DFT results

We ran PBEsol on r2SCAN geometries on one impact of a neutral 50 eV Ar atom on free monolayer of h-BN (incident at 75° from the normal, on a line that passes 1.75 Å from N at the top and 1.78 Å from B at the top, slab at 0 K, at the moment of the greatest force on the projectile) (remark: not checked against measurements; one trajectory, not a mean) and found that its potential energy (relative to the slab at rest and the projectile far away) is 2.67 eV.
When one impact of a neutral 25 eV Ar atom on clean monoclinic HfO2(-111) surface (incident at 55° from the normal, on a line that passes 1.80 Å from Hf 1.2 Å below the top and 1.58 Å from O 0.4 Å below the top, slab at 0 K, at the moment of the greatest force on the projectile) is calculated with r²SCAN (remark: not checked against measurements; one trajectory, not a mean), the potential energy (relative to the slab at rest and the projectile far away) is 9.66 eV.
When one impact of a neutral 50 eV Ar atom on structurally rearranged amorphous Si3N4 surface bearing NH2 and NH groups (incident at 55° from the normal, on a line that passes 1.34 Å from H 2.4 Å below the top and 1.36 Å from N 3.0 Å below the top, slab at 0 K, at the moment of the greatest force on the projectile) is calculated with RPBE on r2SCAN geometries (remark: not checked against measurements; one trajectory, not a mean; a learned potential made the glass), the potential energy (relative to the slab at rest and the projectile far away) is 22.86 eV.
We ran RPBE on r2SCAN geometries on one impact of a neutral 25 eV Ar atom on free sheet of graphene (incident along the normal, on a line that passes 0.76 Å from C at the top and 0.86 Å from C at the top, slab at 0 K, at the moment of the greatest force on the projectile) (remark: not checked against measurements; one trajectory, not a mean) and found that its potential energy (relative to the slab at rest and the projectile far away) is 13.75 eV.
When one impact of a neutral 25 eV Ar atom on TiN(111), with a full layer of O in the places of the next N (incident along the normal, on a line that passes 0.46 Å from O 0.9 Å above the top and 1.34 Å from Ti at the top, slab at 0 K, at the moment of the greatest force on the projectile) is calculated with RPBE on r2SCAN geometries (remark: not checked against measurements; one trajectory, not a mean), the potential energy (relative to the slab at rest and the projectile far away) is 10.33 eV.
We ran PBEsol on r2SCAN geometries on one impact of a neutral 5 eV O atom on amorphous SiO2 with 1.4 free OH groups per nm² (incident along the normal, on a line that passes 0.34 Å from O 0.6 Å below the top and 1.46 Å from Si 1.2 Å below the top, slab at 0 K, at the moment of the greatest force on the projectile) (remark: not checked against measurements; one trajectory, not a mean; a learned potential made the glass) and found that its potential energy (relative to the slab at rest and the projectile far away) is 1.00 eV.
When one impact of a neutral 15 eV Ar atom on silicon (100) (clean p(2×2) buckled-dimer starting surface, added chlorine coverage 10.2 nm⁻²) (incident along the normal, aimed at a point 0.1 Å from the highest atom, which is Cl, on a line that passes 0.10 Å from Cl 1.0 Å above the top and 1.68 Å from Si at the top, slab at 0 K, at the moment of the greatest force on the projectile) is calculated with PBEsol on r2SCAN geometries (remark: not checked against measurements; one trajectory, not a mean), the potential energy (relative to the slab at rest and the projectile far away) is 6.83 eV.
When one impact of a neutral 25 eV Ne atom on bare W(110) (incident along the normal, aimed at a point 0.1 Å from the highest W atom, on a line that passes 0.10 Å from W at the top and 1.48 Å from W 2.1 Å below the top, slab at 0 K, at the moment of the greatest force on the projectile) is calculated with RPBE on r2SCAN geometries (remark: not checked against measurements; one trajectory, not a mean), the potential energy (relative to the slab at rest and the projectile far away) is 23.43 eV.
We ran PBEsol on r2SCAN geometries on one impact of a neutral 25 eV Xe atom on clean (111) surface of copper (incident along the normal, aimed at a point 0.1 Å from the highest Cu atom, on a line that passes 0.10 Å from Cu at the top and 1.36 Å from Cu 2.1 Å below the top, slab at 0 K, at the moment of the greatest force on the projectile) (remark: not checked against measurements; one trajectory, not a mean) and found that its potential energy (relative to the slab at rest and the projectile far away) is 8.92 eV.